Computed values

## Re cluster with 2 atoms on Ti(0001), lowest flat-lying form
PBEsol results
remark: includes a change of the slab's own moment; the program warned about an electronic state; the slab's magnetism may be an artefact
shortest Re-Re distance within the cluster: 2.56 Å
shortest distance to a surface Ti atom: 2.37 Å
net Hirshfeld spin moment on the cluster: 0.0 μB
adhesion energy against the free cluster frozen in this shape (positive if bound): 12.63 eV

## a 3-atom Re cluster on α-cristobalite SiO2(101) with 4.9 F per nm², lowest heaped or upright form
r2SCAN+rVV10 results
shortest Re-Re distance within the cluster: 2.19 Å
shortest distance to a surface F atom: 2.40 Å
net Bader charge on the cluster: 0.13 e
net Hirshfeld spin moment on the cluster: 1.2 μB
adhesion energy against the free cluster frozen in this shape (positive if bound): 0.79 eV

## Re cluster with 2 atoms on Cu(111), lowest flat-lying form
r2SCAN+rVV10 results
shortest Re-Re distance within the cluster: 2.19 Å
shortest distance to a surface Cu atom: 2.47 Å
net Bader charge on the cluster: 0.16 e
net Hirshfeld spin moment on the cluster: 0.0 μB
adhesion energy against the free cluster frozen in this shape (positive if bound): 5.80 eV

## Re_3 on β-Si₃N₄(101̄0) (4.5 NH₂ nm⁻² and 4.5 NH nm⁻²), lowest flat-lying form
r2SCAN+rVV10 results
remark: may include a change of the surface itself; the flat form isn't level
shortest Re-Re distance within the cluster: 2.18 Å
shortest distance to a surface N atom: 2.24 Å
net Bader charge on the cluster: 0.00 e
net Hirshfeld spin moment on the cluster: 2.7 μB
adhesion energy against the free cluster frozen in this shape (positive if bound): 3.88 eV